Within PBEsol, the (0 0 1) Cu$_{3}$P$_{2}$Y surface (C2/m, monoclinic) (12.7 Å film) is found to have a calculated band-gap energy of 0.0 eV.
Within r2SCAN, a Ga$_{Sn}$ center (next to 5 S and 1 Te) in S$_{6}$SeSn$_{4}$Te (Cm, monoclinic) (1 in 8) is found to have an energy of substitution of 0.5 eV.
An In$_{Si}$ center in CoNbSi (P4/nmm, tetragonal) (1 in 8) was studied in r2SCAN, where its energy of substitution equals 3.3 eV.
the (10$\bar{1}$0) Al$_{6}$RuSi$_{2}$ surface (P$\bar{6}$2m, hexagonal) (11.7 Å film) was studied in r2SCAN, where its surface energy per unit area equals 0.8 J/m².
An Al$_{Ga}$ center (11-fold site) in CoGa$_{2}$ (P2$_{1}$/m, monoclinic) (1 in 24) was studied in optB88-vdW, where its DOS near E$_{F}$ (about ±0.4 eV) equals 0.417 states/eV per atom.
AuCuPd$_{4}$ (P4/mmm, tetragonal) was studied in PET-OMat-S (machine-learned potential), where its K$_{0}$ equals 155 GPa.
GePt$_{2}$Si (Pmma, orthorhombic) was studied in PBEsol, where its lattice constant a equals 4.898 Å, its b lattice parameter equals 4.902 Å and its c lattice constant equals 5.009 Å.
A neutral Ag-on-Ga antisite (5-fold site) in Sr2AgGa3Ge4 (P-4m2) (30-atom cell, from the pure elements) was studied in PBEsol, where its energy of formation equals -0.1 eV.
Within r2SCAN, an Ag$_{P}^{×}$ center (site 1 of 3) in AgCu$_{3}$P$_{4}$Sr$_{2}$ (P$\bar{4}$m2, tetragonal) (30-atom cell, from the pure elements) is found to have an energy of formation of 0.3 eV.
Within PBEsol, the (110) surface of ScPd2Pb (Fm-3m) (4.7 Å film) is found to have a surface energy per unit area of 1.0 J/m².
In$_{5}$Se$_{6}$ (C2/m, monoclinic) was studied in LDA, where its DOS near E$_{F}$ (about ±0.4 eV) equals 0.247 states/eV per atom.
Within BLYP, the (1 1 0) Ag$_{5}$Pt$_{3}$ surface (P4/mmm, tetragonal) (4.0 Å film) (remark: doubtful) is found to have a DOS near E$_{F}$ (about ±0.2 eV) of 0.964 states/eV per atom.
GeMg$_{2}$N$_{4}$Ti (Pmn2$_{1}$, orthorhombic) was studied in DD-RSH-CAM, where its calculated band-gap energy equals 4.7 eV.
Ag substituting for Bi in GeBi2Te4 (R-3m) (1 in 8) was studied in rVV10, where its energy of substitution equals 1.2 eV.
Within PBEsol, the (010) surface of Sc6BiSe3 (P21/m) (7.7 Å film) is found to have a WF of 3.4 eV.
Hg$_{2}$S$_{5}$Zn$_{3}$ (Imm2, orthorhombic) was studied in r2SCAN, where its cell volume per atom equals 22 Å^3/atom.
the (1 1 0) Co$_{2}$SnTi surface (P4/mmm, tetragonal) (8.7 Å film) was studied in LDA (remark: doubtful), where its magnetization M equals 0.0 μ_B/atom.
A N$_{C}^{×}$ center (site 2 of 2) in C$_{2}$N$_{3}$Ta$_{4}$W (Cm, monoclinic) (30-atom cell) was studied in HSE06, where its DOS near E$_{F}$ (about ±0.4 eV) equals 0.238 states/eV per atom.
Within HISS, a thin (100)-oriented layer of Al$_{5}$Pd$_{2}$Zr (about 10 Å thick (on the ordered crystal's own axes), with Cd for the outermost Al) is found to have a DOS near E$_{F}$ (about ±0.2 eV) of 0.373 states/eV per atom.
Within r2SCAN, a C$_{N}$ center (site 1 of 4) in Al$_{2}$GaN$_{3}$ (C2/m, monoclinic) (1 in 18) is found to have an energy of substitution of 4.3 eV.
BeCdGe2P4 (I-4) was studied in N12-SX, where its calculated largest energy gap near the Fermi level equals 1.907 eV and its calculated energy separation between the highest filled and lowest empty states equals 1.907 eV.
Within GAM, the (1 0 0) GaInNSb surface (Pmn2$_{1}$, orthorhombic) (5.7 Å film) (remark: doubtful: it includes the strain energy of another functional's geometry) is found to have a surface energy per unit area of 0.3 J/m².
Within PET-OMat-S (machine-learned potential), the (11$\bar{2}$0) CuGa$_{2}$LaPt$_{4}$ surface (R$\bar{3}$m, rhombohedral) (6.4 Å film) is found to have a surface energy per unit area of 1.1 J/m².
Within PBEsol, a thin (100)-oriented layer of Ga$_{2}$Pt$_{2}$Zn (about 14 Å thick (on the ordered crystal's own axes), with In for the outermost Ga) is found to have a DOS near E$_{F}$ (about ±0.2 eV) of 0.355 states/eV per atom.